Calculated properties

LAK on r2SCAN geometries gives an O atom (bonded to 1 In, 1 Ga and 1 Zn; 3.65 Å from the defect) at interstitial H (charge -1; as H on metal; nearest metals Zn at 1.8 Å, In at 1.9 Å, Ga at 2.6 Å, Zn at 2.7 Å and Ga at 3.4 Å) in amorphous InGaZnO4 of low density (5.53 g/cm³) (remark: such values missed their lab check; a learned potential made the glass; usually not the lowest form at this charge) a ¹⁷O QCC (C_Q) of 3.93 MHz.